Computed values

Q: What does RPBE give for CsPt4Ge4 (I4/m)?
A: The E_ads of CH3 (RPBE) is 0.46 eV.

Task: estimate the RPBE result for the (001) facet of tetragonal CuYAs2 (P4/nmm).
Answer: E_ads of CH3 (RPBE) 0.85 eV

Q: What does RPBE give for the (100) facet of tetragonal Ga4Pt4Rb (I4/m) (remark: relaxed again to a volume 11% larger than its try's)?
A: The E_ads of CH3 (RPBE) is 0.81 eV.